Calculated properties

| compound | space group | system | theory | remark | result |
|---|---|---|---|---|---|
| Pb5Zr3Ti2O15 | Cm | Al on Ti's site | the study of a defect (r2SCAN, against HSE06's band edges, with one trapped carrier's self-interaction removed) | - | energy of formation of the defect with the Fermi energy at the gap centre, in the growth limit that favours it -0.01 eV |
| SrGeO2(OH)2 | Cc | - | hybrid DFT (HSE06) | - | magnetic moment 0.00 μB per atom |
| Mg-Co-Al compound MgCoAl4 | Pmma | (012) surface plane, treated as non-magnetic | DFT (r2SCAN) | - | vacuum work function 4.27 eV |
| ZrPt2Cu | P4/mmm | - | DFT (r2SCAN) | - | cell volume per atom 15.7 Å³ per atom |
| Pd4Au | I4/m | (231) surface | DFT (r2SCAN) | - | E_surf 1.59 J m-2 |
| ordered In0.75Al0.25P | P-43m | - | r2SCAN+rVV10 | - | bulk modulus K 76 GPa |
| Zr3N | R-3c | interstitial B | DFT (r2SCAN) | - | B binding energy (one added atom) 0.66 eV; volume change on inserting one B atom 5.7 Å³; total magnetic moment of the cell with one extra B atom relative to the pristine cell 0.00 μB |
| CrZr2O6 | P-1 | - | r2SCAN+U | - | max. atomic moment 1.85 μB; μ_0M_s 0.24 T; energy of the lowest non-ferromagnetic order relative to the ferromagnetic state 1 meV per magnetic atom |
| strontium niobium oxide (Sr3Nb2O7) | Cmcm | (111) surface plane | DFT (r2SCAN) | - | E_surf 1.14 J m-2 |
| GaVO4 | Cmcm | - | r2SCAN+U | - | magnetic moment 0.00 μB per atom |
| Mn-Fe-Ga compound MnFe4Ga | P3m1 | - | DFT (r2SCAN) | - | cell volume per atom 12.0 Å³ per atom |
| barium zinc germanide (Ba2Zn3Ge5) | P-4m2 | - | DFT (r2SCAN) | - | heat of formation -0.37 eV/atom |
| Zr-Co-Ga compound Zr6CoGa2 | P-62m | - | DFT (r2SCAN) | - | lowest E_f (antisite pair) 1.09 eV |
| CuMgInTe3 | C2221 | - | the study of doping limits (r2SCAN+rVV10, against HSE06's band edges) | - | p-type doping limit above the VBM 0.33 eV; CBM energy minus n-type Fermi-level pinning energy 0.48 eV |
| nickel vanadium telluride (Ni2VTe3) | P6_3/mmc | - | r2SCAN+rVV10 | - | cell volume per atom 19.9 Å³ per atom |
| lanthanum nickel oxide (La15Ni8O32) | Cm | boron at an interstitial site (B(i)) | DFT (r2SCAN) | - | B binding energy (one added atom) 3.47 eV; volume change on inserting one B atom 25.7 Å³; total magnetic moment of the cell with one extra B atom relative to the pristine cell 3 μB |
| cesium yttrium telluride (Cs3YTe3) | C2/m | - | TASK | - | theoretical TASK lowest direct band gap minus fundamental band gap 0.01 eV |
| Ge2Se3 | R-3m | - | HSE06+D3 | - | cell volume per atom 20.9 Å³ per atom |
| Hf-Al compound Hf5Al3 | P6_3/mcm | - | r2SCAN+rVV10 | the magnetic order is undecided | magnetic moment 0.07 μB per atom |
| hafnium aluminum carbide (Hf2Al3C4) | P6_3/mmc | chlorine at an interstitial site (Cl(i)) | DFT (r2SCAN) | - | Cl binding energy (one added atom) -6.41 eV; volume change on inserting one Cl atom 18.0 Å³; total magnetic moment of the cell with one extra Cl atom relative to the pristine cell 0.00 μB |
| HgGaSbTe | Pmm2 | - | r2SCAN+rVV10 | - | cell volume per atom 31.7 Å³ per atom |
| scandium molybdenum oxide (Sc2MoO6) | P4_2/mnm | - | r2SCAN+rVV10 | - | effective mass of electrons 2.80 mₑ |
| scandium gallium aluminum oxide (Sc23GaAl40O96) | C222 | - | DFT (r2SCAN) | - | heat of formation -3.45 eV/atom |
| Al17O21N3 | P1 | P on O's site | the study of a defect (r2SCAN, along one configuration coordinate) | - | defect luminescence FWHM at 300 K 0.72 eV; total Huang-Rhys (HR) factor of the defect centre 15.6 |
| Mn3Al5 | I4/mmm | - | DFT (r2SCAN) | - | heat of formation -0.28 eV/atom |
| Lu-Ni-Ga compound LuNiGa | Pnma | - | DFT (r2SCAN) | - | theoretical bandgap 0.00 eV |
| lithium copper gallium telluride (LiCuGa2Te4) | I-4 | - | r2SCAN+rVV10 | - | cell volume per atom 28.0 Å³ per atom |
| ordered MgTe0.5S0.5 | I-42d | - | r2SCAN+rVV10 | - | bulk modulus K 49 GPa |
| barium sulfide (Ba2S3) | I4_1md | - | DFT (r2SCAN) | - | magnetic moment 0.00 μB per atom |
| Ge(SeO3)2 | P21/c | (011) surface | r2SCAN+rVV10 | - | E_vac − E_CBM (semilocal DFT) 2.96 eV; ionization energy (IE) calculated with a semilocal XC functional 7.79 eV |
| Ca3Zn3Ga2 | Cmcm | (021) surface | DFT (r2SCAN) | - | vacuum work function 3.01 eV |
| pseudobrookite-type Sc2TiO5 | - | (110) surface plane | DFT (r2SCAN) | - | E_surf 0.88 J m-2 |